Computed values

| Compound | Symmetry | Case | Functional | Remark | Result |
|---|---|---|---|---|---|
| amorphous SiO2 with 4.1 OH per nm² | - | C atom (in C3H7AlO; bonded to H, O and 2 C) of the adsorbed product of the step O-H* + O-AlMe(OiPr)* → (O)2Al(OiPr)* + CH4 (earlier: AlMe2(OiPr) monomer binds at O-H and loses Me as CH4), coverage 0.69 per nm² | r²SCAN+rVV10 | one small patch, and a learned potential made the glass; the surface is metastable, as it has a lower form; the product may have lower forms | bond distance R(C–H) 1.10 Å; bond distance R(C–O) 1.43 Å; C-C bond distance 1.52 Å; perpendicular height above the outermost heavy atom of the adsorbate-free substrate 2.6 Å |
| hydroxylated monoclinic HfO2(-111) surface (2.3 terminal OH/nm², 2.3 bridging OH/nm²) | - | C atom (in C10H31N5Ta; bonded to 3 H and N; one of 10 alike) of reacted Ta(NMe2)5 (turned into C10H31N5Ta (with H from the slab, on Hf and O)), at a coverage of 0.76/nm² | r²SCAN+rVV10 | other products may be lower | bond distance R(C–H) 1.10 Å; bond distance R(C–N) 1.45 Å; perpendicular height above the outermost heavy atom of the adsorbate-free substrate 1.4 Å |
| diamond cubic Si | Fd-3m | interstitial C next to interstitial H, charge -1, C1 symmetry | DFT (r2SCAN) | - | C–H bond length at the defect (64-site supercell, single k-point) 1.102 Å; net spin magnetic moment 0 μ_B |
| Ru(0001) surface with a 1/4 ML p(2×2) oxygen adlayer in hcp hollow sites | - | C atom (bonded to H, 2 C and Ru, and to Ru of the surface) of intact adsorbed (benzene)(1,3-cyclohexadiene)ruthenium, at a coverage of 0.99/nm² | r²SCAN+rVV10 | - | bond distance R(C–H) 1.15 Å; C-C bond distance 1.44 Å; bond distance R(C–Ru) 2.12 Å; adsorbate–surface C–Ru bond length 2.40 Å; perpendicular height above the outermost heavy atom of the adsorbate-free substrate 1.2 Å |